r²SCAN gives ZnSnN2 [Pmc21] a ΔE relative to the Pna21 configuration of 0.796 meV/atom.